Computed values

1. am-InGaZnO4, Zn atom (bonded to 3 O and 1 H; to 4 O without the defect; 1.75 Å from the defect) at interstitial H (charge -1; as H on metal; nearest metals Ga at 1.6 Å, Zn at 1.7 Å, In at 2.9 Å, Zn at 3.0 Å and Zn at 3.5 Å): HSE06 on r2SCAN geometries (remark: such values missed their lab check; a learned potential made the glass; usually not the lowest form at this charge; includes a lasting rearrangement of the glass) quadrupole coupling C_Q of ⁶⁷Zn -25.4 MHz